Computed values

[DFT-PBEsol] BaVNiAs2 (100) surface (I-4m2, no. 119), film thickness 5.9 Å: average distance from each atom to its closest neighbor = 2.536 Å, vertical distance between the film's topmost and bottommost nuclei = 4.247 Å, shortest interatomic distance = 2.293 Å
[DFT (r2SCAN)] NaFeGe2O6 (001) surface (C2/c, no. 15), film thickness 5.3 Å (remark: not the ground state): average distance from each atom to its closest neighbor = 1.788 Å, vertical distance between the film's topmost and bottommost nuclei = 5.251 Å, shortest interatomic distance = 1.665 Å
[DFT-PBEsol] PdNi5 (10-10) surface (P-62m, no. 189), film thickness 3.8 Å: average distance from each atom to its closest neighbor = 2.335 Å, vertical distance between the film's topmost and bottommost nuclei = 2.305 Å, shortest interatomic distance = 2.279 Å
[DFT (r2SCAN)] TaW2B4 (Immm), (010) surface, 8.0 Å film: average distance from each atom to its closest neighbor = 2.025 Å, vertical distance between the film's topmost and bottommost nuclei = 6.478 Å, shortest interatomic distance = 1.789 Å
[DFT (r2SCAN)] TlFeS2 (100) surface (C2/m, no. 12), film thickness 15.1 Å (remark: not the ground state; doubtful): average distance from each atom to its closest neighbor = 2.328 Å, vertical distance between the film's topmost and bottommost nuclei = 13.92 Å, shortest interatomic distance = 2.099 Å
[DFT (r2SCAN)] Ru2CoCu (P-6m2), (11-20) surface, 6.5 Å film: average distance from each atom to its closest neighbor = 2.478 Å, vertical distance between the film's topmost and bottommost nuclei = 5.076 Å, shortest interatomic distance = 2.447 Å
[rev-vdW-DF2] VS2 (Cmce, no. 64), sheet, 2L: average distance from each atom to its closest neighbor = 2.349 Å, vertical distance between the top and bottom atoms = 8.956 Å, mean interlayer distance = 5.977 Å
[hybrid DFT (HSE06)] AcTlSe2 (R-3m), (11-20) surface, 9.0 Å film: average distance from each atom to its closest neighbor = 3.028 Å, vertical distance between the film's topmost and bottommost nuclei = 6.637 Å, shortest interatomic distance = 2.944 Å
[DFT (r2SCAN)] WCo3 (Pmmn), (100) surface, 6.1 Å film: average distance from each atom to its closest neighbor = 2.464 Å, vertical distance between the film's topmost and bottommost nuclei = 4.074 Å, shortest interatomic distance = 2.435 Å
[hybrid DFT (HSE06)] ordered Cd0.2Zn0.8Se0.8Te0.2 (010) surface (Imm2, no. 44), film thickness 4.1 Å: average distance from each atom to its closest neighbor = 2.429 Å, vertical distance between the film's topmost and bottommost nuclei = 3.263 Å, shortest interatomic distance = 2.379 Å
[DFT (r2SCAN)] Mg2AuAg (110) surface (Fm-3m, no. 225), film thickness 6.9 Å: average distance from each atom to its closest neighbor = 2.788 Å, vertical distance between the film's topmost and bottommost nuclei = 4.699 Å, shortest interatomic distance = 2.722 Å
[DFT (r2SCAN)] Ag9Cu (110) surface (P4/mmm, no. 123), film thickness 8.1 Å: average distance from each atom to its closest neighbor = 2.784 Å, vertical distance between the film's topmost and bottommost nuclei = 6.135 Å, shortest interatomic distance = 2.564 Å
[r²SCAN+D3(BJ)] Fe2NiTe2 (Ibam, no. 72), sheet, 1L: average distance from each atom to its closest neighbor = 2.483 Å, vertical distance between the top and bottom atoms = 3.811 Å, cell length a = 4.694 Å, lattice constant b = 6.121 Å
[DFT (r2SCAN)] OsBiSe (010) surface (P21/c, no. 14), film thickness 16.0 Å: average distance from each atom to its closest neighbor = 2.522 Å, vertical distance between the film's topmost and bottommost nuclei = 14.89 Å, shortest interatomic distance = 2.352 Å
[DFT-PBEsol] NaHg (001) surface (Cmcm, no. 63), film thickness 10.3 Å: average distance from each atom to its closest neighbor = 3.083 Å, vertical distance between the film's topmost and bottommost nuclei = 8.578 Å, shortest interatomic distance = 2.992 Å
[DFT (r2SCAN)] Sc2ZnGa (110) surface (Fm-3m, no. 225), film thickness 4.7 Å: average distance from each atom to its closest neighbor = 2.865 Å, vertical distance between the film's topmost and bottommost nuclei = 2.695 Å, shortest interatomic distance = 2.861 Å
[DFT (r2SCAN)] Y2Sc2Ge2N (I4/mmm), (100) surface, 4.3 Å film: average distance from each atom to its closest neighbor = 2.442 Å, vertical distance between the film's topmost and bottommost nuclei = 2.262 Å, shortest interatomic distance = 2.149 Å
[hybrid DFT (HSE06)] Cu2CdGeSTe3 (010) surface (Cm, no. 8), film thickness 8.4 Å: average distance from each atom to its closest neighbor = 2.413 Å, vertical distance between the film's topmost and bottommost nuclei = 8.573 Å, shortest interatomic distance = 2.176 Å
[DFT-PBEsol] MnGaSn (001) surface (I4/mmm, no. 139), film thickness 18.3 Å: average distance from each atom to its closest neighbor = 2.634 Å, vertical distance between the film's topmost and bottommost nuclei = 16.62 Å, shortest interatomic distance = 2.522 Å
[DFT-PBEsol] ordered MgS0.5Se0.5 (010) surface (Pmmn, no. 59), film thickness 5.3 Å: average distance from each atom to its closest neighbor = 2.572 Å, vertical distance between the film's topmost and bottommost nuclei = 3.103 Å, shortest interatomic distance = 2.509 Å
[DFT (r2SCAN)] YIrO4 (001) surface (P21/c, no. 14), film thickness 7.2 Å: average distance from each atom to its closest neighbor = 1.967 Å, vertical distance between the film's topmost and bottommost nuclei = 6.305 Å, shortest interatomic distance = 1.836 Å
[DFT-PBEsol] CoAl (001) surface (P213, no. 198), film thickness 9.1 Å: average distance from each atom to its closest neighbor = 2.360 Å, vertical distance between the film's topmost and bottommost nuclei = 7.668 Å, shortest interatomic distance = 2.312 Å
[DFT (r2SCAN)] ScIr2Ga4 (0001) surface (R-3m, no. 166), film thickness 6.9 Å: average distance from each atom to its closest neighbor = 2.607 Å, vertical distance between the film's topmost and bottommost nuclei = 5.514 Å, shortest interatomic distance = 2.515 Å
[DFT (r2SCAN)] Ti6C5 (110) surface (C2/m, no. 12), film thickness 13.1 Å: average distance from each atom to its closest neighbor = 2.044 Å, vertical distance between the film's topmost and bottommost nuclei = 12.19 Å, shortest interatomic distance = 1.953 Å